Calculated properties

| crystal | space group | case | theory | remark | substitution energy E_sub [eV] |
|---|---|---|---|---|---|
| Al2In3P3Sb2 | Cm | Ge-for-P substitution (Ge(P)) (site 3 of 3), substitution level 1/9 | r2SCAN-L | doubtful: it includes the strain energy of another functional's geometry | 1.4 |